Tl₃TaSe₄ (space group I4̄3m) by HSE => theoretical minimum direct energy gap 2.78 eV
Cs₂K₃Zn₅As₅ (space group P6̄m2) by HSE => theoretical minimum direct energy gap 1.17 eV
LuAuO₂ (space group R3̄m) by HSE => theoretical minimum direct energy gap 3.55 eV
MgF₂ (space group I4/m) by HSE => theoretical minimum direct energy gap 9.50 eV, mass density 2.54 g/cm^3, energy relative to the most stable decomposition products 51 meV atom⁻¹ [experiment: MgF2 (P42/mnm): optical gap = 11.8 eV (single crystal, approximate one-photon absorption edge); MgF2 (sellaite, P42/mnm): density = 3.15 g/cm³ (298 K)]
MoCl₃ (space group P3̄1c) by r2SCAN+U+rVV10 => theoretical minimum direct energy gap 3.81 eV
Au₆SeS₃ (space group P1) by HSE => theoretical minimum direct energy gap 2.54 eV
Ni₂Fe(CN)₆ (space group P3̄1m) by r2SCAN+rVV10 => theoretical minimum direct energy gap 1.98 eV
Ba₂SrZrO₅ (space group Imm2) by HSE => theoretical minimum direct energy gap 4.54 eV, mass density 5.36 g/cm^3
LaIrTe (space group F4̄3m) by HSE => theoretical minimum direct energy gap 0.35 eV
LiBaI₃ (space group R3̄c) by HSE => theoretical minimum direct energy gap 4.08 eV
NaOH (space group Imm2) by HSE => theoretical minimum direct energy gap 5.76 eV
CsNaZnCl4 (space group I-4) by r2SCANh => theoretical minimum direct energy gap 6.14 eV, mass density 2.60 g/cm^3, energy relative to the most stable decomposition products 45 meV atom⁻¹
cubic perovskite CsYbF₃ (space group Pm3̄m) by HSE => theoretical minimum direct energy gap 1.86 eV
KLaTiTcO₆ (space group P1) by r²SCAN => theoretical minimum direct energy gap 0.96 eV
ScOF (space group Pca21) by HSE06+D3 => theoretical minimum direct energy gap 6.99 eV, mass density 3.64 g/cm^3
YS₂ (space group P2₁/c) by HSE => theoretical minimum direct energy gap 1.97 eV, mass density 4.23 g/cm^3, energy relative to the most stable decomposition products 34 meV atom⁻¹ [experiment: YS2 (phase not stated): density = 4.35 g/cm³ (x-ray)]
(C₄H₇N)₂(Br₂) (space group P1̄) by r2SCAN+D4 => theoretical minimum direct energy gap 3.05 eV
As₂O₃ (space group Pnn2) by GGA-PBE => theoretical minimum direct energy gap 2.28 eV [experiment: As2O3 (monoclinic, P21/c): band gap = 4.0 eV]
CsAg₃Te₂ (space group P3̄m1) by r²SCAN => theoretical minimum direct energy gap 0.64 eV
K6Tl2Pb7 (space group P1) by HSE => theoretical minimum direct energy gap 0.52 eV
LiMn₂AgAs₂ (space group P4/nmm) by HSE => theoretical minimum direct energy gap 1.53 eV, mass density 5.35 g/cm^3
NiBO₃ (space group R3̄) by r2SCAN+rVV10 => theoretical minimum direct energy gap 0.73 eV
BiSeCl (space group Pnma) by HSE => theoretical minimum direct energy gap 2.43 eV
Ca₅Mn₂O₇ (space group R3̄m) by r2SCAN+U => theoretical minimum direct energy gap 3.04 eV